With HSE06 on r2SCAN geometries, we obtain for Al substituting for Si at the interstitial-type Frank partial in cubic Si (No. 227) (Burgers vector 1/3⟨111⟩, line along ⟨110⟩, fault plane (111), core structure: 5/7 ring, with every atom fourfold, one defect per 15.4 Å of line) (remark: the same calculation in r2SCAN missed its lab check) a binding energy to the dislocation in charge state -1 (positive = attractive) of 0.69 eV.